First-principles data

Q: What does rev-vdW-DF2//r2SCAN+rVV10 give for the etch reaction ZrF4(s) + 2 H2O(g) → ZrF2(OH)2(g) + 2 HF(g) of ZrF4 in its bulk form (space group C2/c) (remark: only r2SCAN+rVV10 has a lab check's verdict)?
A: The energy change of the overall reaction per etched atom is 2.94 eV.

Task: estimate the rev-vdW-DF2//r2SCAN+rVV10 result for the reaction Ga* + 3 F* + 3 NH3(g) → Ga vacancy + Ga(NH2)3(g) + 3 HF(g) at a top Ga atom (originally bonded to 5 F) on GaF3(01-12) slab at its fivefold-coordinated site (2.01 nm² cell) (remark: r2SCAN+rVV10 missed its lab check on which materials etch).
Answer: energy change of the overall reaction per etched atom 5.08 eV